Simulation summary

When TiAlGa2O6 [R3] is calculated with RPBE, the net magnetic moment μ is 0.10 μ_B/atom. We ran DFT-LDA on a neutral C vacancy (VC) (site 7 of 8) in SiC4 [R3m] (40-atom host supercell, Si-rich regime) (remark: doubtful: it includes the strain energy of another functional's geometry) and found that its defect formation energy is 2.38 eV. We ran r2SCAN+D4 on a neutral interstitial Li atom (Li_i) in MgCdAl4O8 [F-43m] (periodic cell with 28 atoms) and found that its calculated largest spacing between adjacent energy levels near the Fermi level is 3.964 eV and its calculated energy gap between occupied and unoccupied states is 0.000 eV. When TeSe [P4/mmm] is calculated with DFT (PBEsol), the density is 6.394 g cm⁻³, the mean distance to the closest neighbouring atom is 2.869 Å, the average bond length from Te to its 6 closest atoms is 2.999 Å and the average bond length from Se to its 6 closest atoms is 2.999 Å. When a neutral P vacancy (VP) in a sheet of H2P2ZrO6 (pure-element reservoirs, 33-atom supercell) is calculated with MACE-MPA-0 (machine-learned potential), the defect formation energy is 7.42 eV. We ran r2SCAN meta-GGA on TaNb2CN2 [P3m1] and found that its cell parameter a is 2.983 Å and its cell length c is 8.603 Å. When a two-dimensional crystal of Sb2Se3 [Pnma] (2L) is calculated with PBE+D3(BJ), the energy of cleavage is 0.55 J/m². We ran DFT-LDA on a Sb atom occupying a Zn lattice site (SbZn) (site 1 of 4) in CdZn4SSe4 [Cm] (sublattice concentration 1/12) (remark: doubtful: it includes the strain energy of another functional's geometry) and found that its energy of substitution is 2.41 eV. We ran DFT (PBE) on N substituting for O (next to 1 Nb and 1 Ti) in Pb2TiNbO6 [P4/mmm] (1 in 18) (remark: doubtful: it includes the strain energy of another functional's geometry) and found that its energy of substitution is 2.55 eV. When Li4Hf2MoWO12 [C2] is calculated with DFT (PBE), the ΔHf is -2.53 eV per atom. When an AlBNP(11-20) slab [P3m1] (7.9 Å slab) is calculated with MS2, the VBM depth below vacuum is 5.35 eV. We ran DFT (PBEsol) on a slab cut parallel to the (10-10) plane of ordered W0.5Mo0.5Ge (~8 Å thick, outermost Ge replaced by Si) and found that its vacuum work function is 4.58 eV.